Formula & Space group & Functional & Remark & log-log slope of magnetic moment versus volume & Bulk modulus B [GPa] \\
\hline
HfCrZn$_4$ & F-43m, cubic & DFT (r2SCAN) & - & 1.33 & 115 \\
Er$_2$Co$_7$B$_3$ & P6/mmm, hexagonal & DFT (r2SCAN) & 4f moments left out & 1.09 & 197 \\
LaMn$_3$Ti$_4$O$_{12}$ & Im-3, cubic & r2SCAN+U & - & 0.02 & 209 \\
Ta2Co5ZnB2 & P4/mbm & DFT (r2SCAN) & - & 3.03 & 229 \\
La4FeSn8 & Pmm2 & DFT (r2SCAN) & - & 0.32 & 54.0 \\
Co$_3$Ir$_2$ & C2/m, monoclinic & DFT (r2SCAN) & - & 1.36 & 207 \\
La$_5$CuBi$_3$ & P6$_3$/mcm, hexagonal & r2SCAN+rVV10 & - & 2.76 & 54.0 \\
Ag$_6$CoF$_{12}$ & P-1, triclinic & r2SCAN+U & - & 0.10 & 65.1 \\